DFT results

Within DFT (r2SCAN), SrSnTeO6 (P312) is found to have an a of 5.319 Å and a length of lattice vector c of 5.366 Å.
Within DFT-PBEsol, W3FeS4 (P-1, no. 2) is found to have a cell volume per atom of 16 Å3/atom.
Within r2SCAN-L, the Au_Ag defect in PtAgCu6 (P4/mmm, no. 123) (1 in 4) is found to have a density of electronic states g(E) within roughly 0.4 eV on either side of the Fermi level of 0.276 states/eV per atom.
Within AM05, the Nb_Zr defect (site 1 of 4) in Zr5Te6 (P-3m1, no. 164) (1 in 15) (remark: doubtful: it includes the strain energy of another functional's geometry) is found to have a substitution energy E_sub of 1.6 eV.
Within DFT (r2SCAN), LaRhSi2 (P21/m, no. 11) is found to have a cell volume per atom of 19 Å3/atom.
Within PET-OMat-S (machine-learned potential), Pb4Hf2Ti2SeO11 (P1, no. 1) (close pair) is found to have a pair binding energy (negative = bound) of -1.068 eV.
Within DFT-PBEsol, GaAl3As4 (R3m) (under -2% of biaxial strain in the (0001) plane ({111} on the underlying cubic axes)) is found to have a computed width of the largest electronic gap close to EF of 1.095 eV and a computed energy gap between occupied and unoccupied states of 1.095 eV. Experimentally, unstrained Ga0.25Al0.75As (alloy, F-43m) has a band gap of 2.0 eV (300 K, indirect, Schottky barrier photoresponse).
LiCoSO4F (P-1) was studied in r2SCAN+rVV10, where its maximum spin magnetic moment on a single atom equals 2.664 μB.
Within r2SCAN+rVV10, the neutral F_i defect in ScVO3 (Pnma, no. 62) (40-atom cell) is found to have a total spin moment per cell of 15 μB and a maximum spin magnetic moment on a single atom of 1.644 μB.
Within r2SCAN+rVV10+SOC, HfZrTi2S8 (P-1, no. 2) (remark: doubtful: it includes the strain energy of another functional's geometry) is found to have a formation energy from the elements of -1.7 eV/atom.
Within DD-RSH-CAM, RbLiCdS2 (I-4m2, no. 119) is found to have a computed width of the largest electronic gap close to EF of 3.911 eV and a computed energy gap between occupied and unoccupied states of 3.911 eV.
Within DFT (r2SCAN), the Pt_Au defect in Y3Au2Al3 (P-62m, no. 189) (16.7% Pt) is found to have an a of 7.246 Å, a length of lattice vector c of 3.920 Å, a doped-site bond distance d_avg, averaged over the 9 nearest neighbours of 2.885 Å and an atomic volume change ΔΩ/Ω0 of -0.659 %.
Within HISS, YCuSi (P4/nmm, no. 129) is found to have a density of electronic states g(E) within roughly 0.4 eV on either side of the Fermi level of 0.225 states/eV per atom.
a TaCo3(10-10) slab (P63/mmc, no. 194) (8.8 Å film) was studied in SOGGA (remark: doubtful: it includes the strain energy of another functional's geometry), where its surface energy σ equals 3.3 J/m^2.
CsKAs2P (Fmmm) was studied in r2SCAN0, where its computed width of the largest electronic gap close to EF equals 1.658 eV and its computed energy gap between occupied and unoccupied states equals 1.658 eV.
The neutral V_Pt defect (next to 2 Co, 6 Ni and 4 Pt) in CoPt6Ni5 (P4/mmm, no. 123) (48-atom cell, from the pure elements) was studied in DFT-PBEsol, where its formation enthalpy equals 2.0 eV.
Within DFT (LDA), the neutral V_Ge defect in Pd2Ge (I4/mmm, no. 139) (24-atom cell, Pd-rich) (remark: doubtful: it includes the strain energy of another functional's geometry) is found to have a formation enthalpy of 1.7 eV.
Within DFT (r2SCAN), a neutral La vacancy in CaLa2Pt2 (P4/mbm) (30-atom cell) is found to have a density of electronic states g(E) within roughly 0.4 eV on either side of the Fermi level of 0.705 states/eV per atom.
Within hybrid DFT (HSE06), Rb2LiRhH6 (P-3m1) is found to have a formation energy from the elements of -0.5 eV/atom.
Within DFT-PBEsol, a CrP2(100) slab (C2/m, no. 12) (14.1 Å film) is found to have a workfunction of 4.6 eV.
A neutral Mn vacancy in MnRh3Zn4 (P4/mmm) (32-atom cell, from the pure elements) was studied in r2SCAN+rVV10, where its formation enthalpy equals 0.9 eV.
a SrCa2Au(110) slab (P4mm, no. 99) (8.0 Å film) was studied in HSE12s+SOC, where its workfunction equals 2.7 eV.
Within DFT (r2SCAN), a neutral I-on-Tl antisite in a sheet of LaTlI (24-atom cell) (remark: doubtful) is found to have a workfunction of 4.1 eV.
Ba4MgZnBi4 (I222) was studied in hybrid DFT (HSE06), where its cell volume per atom equals 39 Å3/atom.
Within DFT-PBEsol, the Pd_Hf defect in cubic Hf3N4 (I-43d, no. 220) (16.7% Pd) is found to have an a of 6.687 Å, a doped-site bond distance d_avg, averaged over the 8 nearest neighbours of 2.334 Å and an atomic volume change ΔΩ/Ω0 of 1.590 %.
Within DFT (r2SCAN), Hf2CoRh (P4/mmm, no. 123) is found to have a computed energy band gap of 0.0 eV.
Ba4SiCl4 (C2/m, no. 12) was studied in DFT-PBEsol (remark: without LO-TO splitting), where its highest phonon wavenumber at q = 0 (without LO–TO splitting) equals 235 cm-1.
Within DFT (r2SCAN), a CsYMnBr6(11-20) slab (P312, no. 149) (3.5 Å film) is found to have a surface energy σ of 0.2 J/m^2.
Eu3B2O6 (R-3c) was studied in DFT (r2SCAN), where its maximum spin magnetic moment on a single atom equals 6.567 μB.
Within DFT (r2SCAN), a Cs4TeHI(100) slab (I4mm, no. 107) (11.3 Å film) is found to have an E_vac − E_VBM of 2.7 eV.
Within DFT (r2SCAN), Pb substituting for Si in HfCu2Si2 (I4/mmm) (1 in 10) is found to have an a of 3.752 Å, a length of lattice vector c of 10.41 Å, a doped-site bond distance d_avg, averaged over the 5 nearest neighbours of 2.566 Å and an atomic volume change ΔΩ/Ω0 of 4.502 %.
Within TM, the C_N defect (next to 6 Hf) in Hf2ZrTiN4 (P3m1, no. 156) (1 in 16) (remark: doubtful: it includes the strain energy of another functional's geometry) is found to have a substitution energy E_sub of 1.9 eV.